MnZrBr$_6$ (space group P$\bar{3}$1c) | r2SCAN+U+rVV10 shifted to the HSE06 gap | n(0): 2.05 | high-frequency dielectric constant: 4.21 | refractive index at 589 nm: 2.15 | birefringence Δn at long wavelengths: 0.034 | birefringence Δn at 589 nm: 0.043 | V-number: 14
LiMnAs$_2$O$_7$ (space group P1) | r2SCAN+U shifted to the HSE06 gap | n(0): 1.85 | high-frequency dielectric constant: 3.44 | refractive index at 589 nm: 1.90 | birefringence Δn at long wavelengths: 0.105 | birefringence Δn at 589 nm: 0.140 | V-number: 21
NH$_4$Be$_2$(BO$_3$)F$_2$ (ammonium beryllium borate fluoride) (space group R3) | r2SCAN+rVV10 shifted to the HSE06 gap | n(0): 1.48 | high-frequency dielectric constant: 2.19 | refractive index at 589 nm: 1.49 | birefringence Δn at long wavelengths: 0.043 | birefringence Δn at 589 nm: 0.045 | V-number: 100
BaSrGdNbO$_6$ (space group P$\bar{1}$) | r2SCAN shifted to the HSE06 gap | n(0): 2.04 | high-frequency dielectric constant: 4.17 | refractive index at 589 nm: 2.09 | birefringence Δn at long wavelengths: 0.015 | birefringence Δn at 589 nm: 0.016 | V-number: 32